{"compound": "trigonal GaAl4BN6", "space_group": "P3m1, no. 156", "method": "DFT (PBEsol)", "heat of formation [eV/atom]": -1.2}